K3AsSe3 (P2_13, no. 198) was studied in r2SCAN+rVV10, where its maximum phonon wavenumber equals 253 cm⁻¹, its maximum longitudinal phonon frequency at the Gamma point equals 253 cm⁻¹, its average phonon frequency equals 119 cm⁻¹, its Θ_D from the first moment of the phonon DOS equals 228 K, its largest phonon band gap equals 60 cm⁻¹ and its zero-point vibrational energy (ZPVE) equals 22.1 meV atom⁻¹.